| Crystal | Space group | System | Theory | Remark | Formation energy E_f [eV] |
|---|---|---|---|---|---|
| chalcopyrite AgInTe₂ | - | neutral Te-on-In antisite defect, 32-atom cell, from the pure elements | DFT (r2SCAN) | doubtful | 2.86 |
| BiSb3Se3Te3 | P1 | neutral Se-on-Sb antisite (next to 3 Se and 3 Te), 30-atom cell, from the pure elements | rev-vdW-DF2 | - | 1.18 |